Calculated properties

According to HSE06 + Boltzmann transport with a constant mean free path, V3PN (space group Cmcm) (DFT-r2SCAN optimised structure, a0 < c0 < b0) (remark: the same calculation in r2SCAN missed its lab check) has an apparent carrier conc. n_Hall at 295 K (from magnitude of avg. RH) of 1.80 ×10²² cm⁻³ and a Hall mobility μH at 295 K per nanometer of mean free path of 2.45 cm2/V·s.

At the r²SCAN+rVV10 level, the reaction Si3H8(g) + H* → SiH3* + Si2H6(g) (exchange with a surface group; the two bonds swap partners) at a surface Ge atom on H-covered Ge(110) (1.36 nm² cell) shows a ZPE correction to the activation barrier, relative to the adsorbed state of -0.03 eV, a ΔZPE of the transition state relative to the separated reactants of -0.01 eV, a zero-point correction to E_ads before reaction of 0.03 eV and a zero-point energy correction to the reaction energy from the separated reactants to the separated products of 0.01 eV.

At the r²SCAN+rVV10 level, the band of the antisymmetric C-H stretch of CH3 bonded to N (4 modes per cell) at the reacting site after the step O-H* + O-Hf(NEtMe)3* → (O)2Hf(NEtMe)2* + HNEtMe (earlier: Hf(NEtMe)4 binds at O-H and loses NEtMe as HNEtMe) on a-SiO2 surface at a coverage of 4.1 OH/nm² (lateral cell size 1.5 nm²) (remark: one small patch, and a learned potential made the glass; the product may have lower forms) shows a mean length of the bonds involved in the stretch of 1.098 Å and a bond-projected interatomic force constant in Cartesian coordinates of 28.3 eV/Å².

At the r²SCAN+rVV10 level, the band of the bend of SiH bonded to three C (8 modes per cell) at the reacting site after the step Si-H* + MoO2Cl2 → Si-MoO2Cl* + HCl on 4H-SiC(0001), with one H on each top Si atom (1.0 nm² cell) (remark: the product may have lower forms; less sure, as it couples to atoms that were held) shows a harmonic vibrational frequency of the band's lowest mode of 766 1/cm and an upper end of the band's harmonic frequency range of 828 1/cm.